First-principles data

| crystal | space group | theory | result |
|---|---|---|---|
| spinel Y2CdSe4 | Fd-3m | HSE06 | calculated Eg^dir 1.48 eV |
| Ti₂W₄Tc | Cmmm | r2SCAN | cell volume per atom 15.5 Å3/atom |